Computed values

With DFT (r2SCAN), we obtain for Ga substituting for Si (8-fold site) in PdNiSi2 in P21/m (25% Ga) a DOS near E$_{F}$ (about ±0.4 eV) of 0.248 states/eV per atom.